First-principles data

Task: estimate the r2SCAN molecular dynamics result for the recoil ejection of CuCl from the surface of initially clean Cu(100) with 7.9 Cl atoms added per nm² (6.533 eV outward recoil normal to the surface applied to all of CuCl including shared ligands, one trajectory, 8 Cu-Cu, 1 Cu-Cl, 3 Cl-Cu bonds to the surface, Cu 1.66 Å below the highest atom, A = 1.01 nm², T = 0 K).
Answer: rise of the CuCl (at 129.41 fs) 3.55 Å, rise of the CuCl (at 154.88 fs) 4.06 Å, rise of the CuCl (at 179.69 fs) 4.51 Å, rise of the CuCl (at 212.71 fs) 5.00 Å and rise of the CuCl (at 257.17 fs) 5.54 Å